The (10-10) facet of Cu4ScLa (space group P6/mmm, no. 191) (3.7 Å thick) was studied in HSE06, where its computed band gap equals 0.00 eV.
AlZnY2 (space group Fm-3m, no. 225) was studied in PBEsol, where its computed band gap equals 0.00 eV.